First-principles data

amorphous HfO2 with 6.7 OH per nm², reaction O-H* + Hf(NEtMe)4 → O-Hf(NEtMe)3* + HNEtMe (Hf(NEtMe)4 = tetrakis(ethylmethylamido)hafnium) at a full inhibitor layer of bis(dimethylamino)dimethylsilane (bound by SiMe2(NMe2)2 + H* → SiC4H12N* + C2H7N; 1.7 per nm²), 1.19 nm² cell, gas at 10 Pa by transition-state theory on rev-vdW-DF2//r²SCAN+rVV10 (remark: not checked against measurements; a surface atom is drawn up, over an unknown barrier; an unconfirmed saddle; one patch of a glass that a learned potential made; with estimated vibrations) → log10 of the forward rate constant from the adsorbed state (s⁻¹) at 250 °C -6.4, log10(k_−1/s⁻¹) for the reverse step at 250 °C 3.7, log10 of the reactive sticking coefficient at 250 °C -19.8
TiN(111), with a full layer of F in the places of the next N, MoO2Cl2 adsorbed, 0.93 nm² cell by r²SCAN+rVV10 (remark: includes a rearrangement of the surface) → shortest adsorbate–surface O–Ti distance (O of the adsorbate, Ti of the surface) 1.97 Å, shortest adsorbate–surface Mo–F distance (Mo of the adsorbate, F of the surface) 2.10 Å, maximum adsorption-induced Mo–O bond stretching in the molecule 20 %, q_Bader of the adsorbed molecule -0.64 e